* HfO2(-111) (monoclinic, hydroxylated, terminal OH 2.3/nm², bridging OH 2.3/nm²), tetrakis(dimethylamido)hafnium adsorbed on a full inhibitor layer of aniline (bound by aniline + OH* → C6H6N* + H2O; 4.6 per nm²), 1.31 nm² supercell: transition-state theory on r2SCAN+rVV10 (remark: not checked against measurements; with estimated vibrations) log10 of the rate constant of molecular desorption in s⁻¹ (150 °C) 12.8
* a-SiO2 with a surface OH coverage of 4.1 per nm², MoCl5 adsorbed on a full inhibitor layer of octylphosphonic acid (bound by OctPO3H2 + OH* → PC8H18O3* + H2O; 4.1 per nm²), 1.45 nm² supercell: transition-state theory on optB88-vdW//r2SCAN+rVV10 (remark: not checked against measurements; one patch of a glass that a learned potential made; the slab has a lower form; with estimated vibrations) log10 of the rate constant of molecular desorption in s⁻¹ (250 °C) 10.8, log10 of the rate constant of molecular desorption in s⁻¹ (400 °C) 12.1, log10 of the rate constant of molecular desorption in s⁻¹ (550 °C) 12.9
* clean tungsten (110) surface, MoOF4 adsorbed on a full inhibitor layer of bis(dimethylamino)dimethylsilane (bound by SiMe2(NMe2)2 → SiC4H12N* + C2H6N*; 1.3 per nm²), 1.48 nm² supercell: transition-state theory on optB88-vdW//r2SCAN+rVV10 (remark: not checked against measurements; with estimated vibrations) log10 of the rate constant of molecular desorption in s⁻¹ (400 °C) 8.0, log10 of the rate constant of molecular desorption in s⁻¹ (550 °C) 9.9
* clean copper (111) surface, (benzene)(1,3-cyclohexadiene)ruthenium adsorbed on a full inhibitor layer of aniline (bound by aniline → C6H6N* + ½ H2; 5.4 per nm²), less one molecule per cell,, 1.48 nm² supercell: transition-state theory on rev-vdW-DF2//r2SCAN+rVV10 (remark: not checked against measurements; with estimated vibrations) log10 of the rate constant of molecular desorption in s⁻¹ (150 °C) 12.2
* bare TiN(100) surface, tricarbonyl(trimethylenemethane)ruthenium adsorbed on a full inhibitor layer of octylphosphonic acid (bound by OctPO3H2 → PC8H18O3* + ½ H2; 5.0 per nm²), 1.78 nm² supercell: transition-state theory on optB88-vdW//r2SCAN+rVV10 (remark: not checked against measurements; with estimated vibrations) log10 of the rate constant of molecular desorption in s⁻¹ (150 °C) 12.5